First-principles data

| crystal | case | theory | remark | result |
|---|---|---|---|---|
| t-PbTiO₃(001) (space group P4mm) between Ru-terminated RuAl(001) electrodes in short circuit | 17 cation-containing layers counted from one interface to the other in the polarization direction, TiO₂ facing the electrodes, RuAl of CsCl type strained into registry with the film, atomically abrupt, monodomain | r2SCAN+rVV10 | not checked against measurements; the electrode is strained by up to 8.0% | Bader charge averaged over the cations in cation plane 13 2.30 e; Bader charge averaged over the cations in cation plane 14 1.43 e; Bader charge averaged over the cations in cation plane 15 2.29 e; Bader charge averaged over the cations in cation plane 16 1.43 e; Bader charge averaged over the cations in cation plane 17 1.97 e |
| Ag(001)/P4mm-BaTiO₃(001)/Ag(001) junction in short circuit | 17 cation planes thick, ending in TiO2, fcc Ag strained to fit the film, abrupt single-domain model, planes counted from the interface that the polarization points away from | r2SCAN+rVV10 | not checked against measurements | Bader charge averaged over the cations in cation plane 13 2.26 e; Bader charge averaged over the cations in cation plane 14 1.56 e; Bader charge averaged over the cations in cation plane 15 2.27 e; Bader charge averaged over the cations in cation plane 16 1.56 e; Bader charge averaged over the cations in cation plane 17 2.21 e |
| a shorted capacitor of tetragonal (P4mm) PbTiO3 (001) between Ir-ended IrAl(001) electrodes | 16 cation planes thick, ending in TiO2 below and PbO above, CsCl-type IrAl strained to fit the film, abrupt single-domain model, polarized toward the top interface, planes counted from the interface that the polarization points away from | r2SCAN+rVV10 | not checked against measurements; the electrode is strained by up to 8.3% | Bader charge averaged over the cations in cation plane 13 2.28 e; Bader charge averaged over the cations in cation plane 14 1.43 e; Bader charge averaged over the cations in cation plane 15 2.28 e; Bader charge averaged over the cations in cation plane 16 1.11 e |
| a shorted capacitor of tetragonal (P4mm) PbTiO3 (001) between V(001) electrodes | 17 cation planes thick, ending in PbO, bcc V strained to fit the film, abrupt single-domain model, planes counted from the interface that the polarization points away from | r2SCAN+rVV10 | not checked against measurements; the electrode is strained by up to 7.9% | Bader charge averaged over the cations in cation plane 13 1.42 e; Bader charge averaged over the cations in cation plane 14 2.28 e; Bader charge averaged over the cations in cation plane 15 1.42 e; Bader charge averaged over the cations in cation plane 16 2.24 e; Bader charge averaged over the cations in cation plane 17 0.51 e |
| a shorted capacitor of tetragonal (P4mm) KNbO3 (001) between Rh-ended RhAl(001) electrodes | 17 cation planes thick, ending in NbO2, CsCl-type RhAl strained to fit the film, abrupt single-domain model, planes counted from the interface that the polarization points away from | r2SCAN+rVV10 | not checked against measurements; the electrode is strained by up to 5.6% | Bader charge averaged over the cations in cation plane 13 2.84 e; Bader charge averaged over the cations in cation plane 14 0.83 e; Bader charge averaged over the cations in cation plane 15 2.83 e; Bader charge averaged over the cations in cation plane 16 0.83 e; Bader charge averaged over the cations in cation plane 17 2.48 e |
| a shorted capacitor of tetragonal (P4mm) PbTiO3 (001) between Pt(001) electrodes | 17 cation planes thick, ending in TiO2, fcc Pt strained to fit the film, abrupt single-domain model, with Nb in place of all the outermost cations at its top interface, polarized toward the top interface, planes counted from the interface that the polarization points away from | r2SCAN+rVV10 | not checked against measurements | Bader charge averaged over the cations in cation plane 13 2.29 e; Bader charge averaged over the cations in cation plane 14 1.43 e; Bader charge averaged over the cations in cation plane 15 2.28 e; Bader charge averaged over the cations in cation plane 16 1.46 e; Bader charge averaged over the cations in cation plane 17 2.39 e |
| Pd(001)/P4mm-KNbO₃(001)/Pd(001) junction in short circuit | 16 cation planes thick, ending in NbO2 below and KO above, fcc Pd strained to fit the film, abrupt single-domain model, polarized toward the top interface, reached by spontaneous reversal from the opposite polarity, planes counted from the interface that the polarization points away from | r2SCAN+rVV10 | not checked against measurements | Bader charge averaged over the cations in cation plane 13 2.84 e; Bader charge averaged over the cations in cation plane 14 0.83 e; Bader charge averaged over the cations in cation plane 15 2.81 e; Bader charge averaged over the cations in cation plane 16 0.80 e |
| a shorted capacitor of tetragonal (P4mm) BaTiO3 (001) between SrO-ended SrRuO3(001) electrodes | 17 cation planes thick, ending in TiO2, at -3% biaxial strain, cubic perovskite SrRuO3 strained to fit the film, abrupt single-domain model, planes counted from the interface that the polarization points away from | r2SCAN+rVV10 | not checked against measurements | Bader charge averaged over the cations in cation plane 13 2.28 e; Bader charge averaged over the cations in cation plane 14 1.56 e; Bader charge averaged over the cations in cation plane 15 2.28 e; Bader charge averaged over the cations in cation plane 16 1.55 e; Bader charge averaged over the cations in cation plane 17 2.27 e |
| a shorted capacitor of tetragonal (P4mm) PbTiO3 (001) between SrO-ended SrRuO3(001) electrodes | 17 cation planes thick, ending in TiO2, cubic perovskite SrRuO3 strained to fit the film, abrupt single-domain model, with Sn in place of all the outermost cations at its top interface, polarized away from the top interface, planes counted from the interface that the polarization points away from | r2SCAN+rVV10 | not checked against measurements | Bader charge averaged over the cations in cation plane 13 2.31 e; Bader charge averaged over the cations in cation plane 14 1.44 e; Bader charge averaged over the cations in cation plane 15 2.31 e; Bader charge averaged over the cations in cation plane 16 1.43 e; Bader charge averaged over the cations in cation plane 17 2.28 e |
| Rh(001)/P4mm-PbTiO₃(001)/Rh(001) junction in short circuit | 17 cation planes thick, ending in PbO, fcc Rh strained to fit the film, abrupt single-domain model, planes counted from the interface that the polarization points away from | r2SCAN+rVV10 | not checked against measurements | Bader charge averaged over the cations in cation plane 13 1.43 e; Bader charge averaged over the cations in cation plane 14 2.29 e; Bader charge averaged over the cations in cation plane 15 1.43 e; Bader charge averaged over the cations in cation plane 16 2.28 e; Bader charge averaged over the cations in cation plane 17 1.06 e |